pyrite-type MgSe2 / DFT-r2SCAN / strongest IR peak position 233 1/cm / absolute infrared intensity of the most intense band 390 km/mol / summed IR intensity ΣI_IR 810 km/mol / max. polar LO freq. 296 1/cm
Pt3Mg2O8 in C2/m / DFT-r2SCAN / strongest IR peak position 512 1/cm / absolute infrared intensity of the most intense band 1346 km/mol / summed IR intensity ΣI_IR 6815 km/mol / max. polar LO freq. 722 1/cm
Al2MgTe4 in I-4, T = 600 K / r²SCAN+rVV10 / lattice thermal conductivity along the a axis 2.2 W m-1 K-1 / lattice thermal conductivity along [010] 2.2 W m-1 K-1 / lattice thermal conductivity along [001] 2.8 W m-1 K-1
Al3Zr5C in P63/mcm / DFT-r2SCAN / ΔVZP/V_static 0.38 % of volume / equilibrium volume at room temperature 18.88 Å³/atom / density at room temperature 5.37 g cm⁻³ / static-lattice bulk modulus 108 GPa / bulk modulus at 0 K 107 GPa / bulk modulus at room temperature 106 GPa
MoSc3O6 in R-3 / r²SCAN+U (remark: without LO-TO splitting) / highest phonon wavenumber at q = 0 (without LO–TO splitting) 683 1/cm
CoS2O8 in C2/m, T = 300 K / r²SCAN+U+rVV10 / median speed of the phonons responsible for heat conduction along the hardest heat-flow direction 1.2 km s⁻¹ / median relaxation time of heat-carrying phonons along the lowest-κ direction 4.8 ps
Li6CoCl8 in Fm-3m / r²SCAN+U and HSE06 / strongest IR peak position 196 1/cm / absolute infrared intensity of the most intense band 4201 km/mol / summed IR intensity ΣI_IR 4570 km/mol / max. polar LO freq. 375 1/cm
α-tantalum hemicarbide in P-3m1, T = 600 K / DFT-r2SCAN / phonon frequency below which 50% of the heat is carried 128 1/cm / phonon frequency below which 90% of the heat is carried 173 1/cm